crystal & system & method & remark & bulk energy of the parent phase with respect to monoclinic P21/c bulk [meV per cation] \\
\hline
unsupported (101) nanosheet comprising 4 cationic layers of orthorhombic Pca21-HfO2 & polar axis c, 1×2 cell, with 1 × (O²⁻ added on the positive face and O²⁻ taken off on the negative face) per 73 Å² cell & PBEsol on r2SCAN+rVV10 geometries & not checked against measurements & 60.0 \\
unsupported (011) nanosheet comprising 8 cationic layers of orthorhombic Pca21-ZrO2 & polar axis c, with 3 NH3 taken up on each face per 38 Å² cell & LDA on r2SCAN+rVV10 geometries & not checked against measurements & 40.1 \\
unsupported (011) nanosheet comprising 8 cationic layers of orthorhombic Pca21-Hf0.5Zr0.5O2 & polar axis c, Hf and Zr in alternate planes, in-plane lattice relaxed, with areas as cut, bare, faces named by its polarization as cut & r2SCAN on r2SCAN+rVV10 geometries & not checked against measurements & 54.6 \\